{"formula": "orthorhombic germanium monosulfide", "case": "Ge diffusion via vacancies, ion charge: 2, path: the easiest", "xc": "r2SCAN+rVV10 on a learned potential's paths", "Em [eV]": 0.91}
{"formula": "zinc-blende cadmium telluride", "case": "interstitial vanadium diffusion, +2 charge state, unpaired electrons: 3", "xc": "DFT (r2SCAN)", "remark": "The search reached its limit of time before it had tried every likely hop, so a lower path is likelier than usual; By the program's test, r2SCAN's top is a crossing of two electronic states, and not a smooth saddle", "migration barrier for 3D diffusion [eV]": 0.81}
{"formula": "HfO2", "case": "P migration by the interstitial mechanism, polar orthorhombic, charge -1", "xc": "DFT (r2SCAN)", "remark": "this method missed its lab check", "migration energy along the [1 0 0] direction [eV]": 0.67}
{"formula": "3C-silicon carbide", "case": "vacancy-assisted diffusion of substitutional P on Si sites, +1 charge state", "xc": "RPA+ on r2SCAN's orbitals", "remark": "In r2SCAN the search met a form with two or more host atoms on other elements' sites, 3.4 eV under the path's top; The program warned of excitonic_instability at the lowest form or on the highest hop, so an electronic state may not be the lowest; At the highest saddle the closed shell isn't the lowest electronic state; If the spin changes on the way, to 2 unpaired electrons, the barrier in r2SCAN could be as low as 5.68 eV; If the spin changes on the way, to 2 unpaired electrons, the barrier in HSE06 could be as low as 6.40 eV; r2SCAN's gap at that k-point is only 0.21 eV in one structure, and the RPA is unsure at small gaps; this method missed its lab check", "activation energy for 3D migration [eV]": 6.57}
{"formula": "zinc-blende gallium antimonide", "case": "N_i migration, neutral, unpaired electrons: 1", "xc": "RPA+ on HSE06's orbitals", "remark": "The search reached its limit of time before it had tried every likely hop, so a lower path is likelier than usual; The final single points moved r2SCAN's barrier by +0.23 eV, so it depends on the k-points, or on which electronic state a run finds; The program warned of lost_moment", "activation energy for 3D migration [eV]": 0.70}
{"formula": "bixbyite indium sesquioxide", "case": "Co_i migration, +3 charge state", "xc": "CCSD(T) embedded in RPA+", "remark": "At the highest saddle the closed shell isn't the lowest electronic state; If the spin changes on the way, to 2 unpaired electrons, the barrier in r2SCAN in the smaller cell could be as low as 1.27 eV; If the spin changes on the way, to 4 unpaired electrons, the barrier in r2SCAN could be as low as 1.04 eV; If the spin changes on the way, to 4 unpaired electrons, the barrier in HSE06 could be as low as 0.83 eV; this method missed its lab check", "activation energy for 3D migration [eV]": 1.91}
{"formula": "Y2O3", "case": "C migration by the interstitial mechanism, bixbyite, charge -2", "xc": "RPA+ on HSE06's orbitals", "remark": "this method missed its lab check", "migration energy along the [0 1 0] direction [eV]": 1.43}
{"formula": "BN", "sg": "P63/mmc", "case": "F migration by the vacancy mechanism, hexagonal, on N's site, paired with a vacancy of N, charge +3", "xc": "DFT (r2SCAN)", "remark": "r2SCAN's barrier changed by -0.39 eV from the smaller supercell to the larger, so it may not be converged in the cell's size; The guest and the vacancy have formal charges of one sign, so they may repel, and be kept together only by the definition; At the highest saddle the closed shell isn't the lowest electronic state", "migration barrier for 3D diffusion [eV]": 4.29}